Calculated properties

MnAu2Al (space group Fm-3m), neutral Mn vacancy, 32-atom cell; DFT (PBE); mean outward relaxation of the nearest neighbours around the defect -0.118 Å; maximum change in position of a host atom 0.118 Å
HfSTe (space group P3m1); PBE+D3(BJ); density of states within about 0.2 eV of the Fermi energy 0.223 states/eV per atom; ⟨vF⟩ 3.856 10⁵ m/s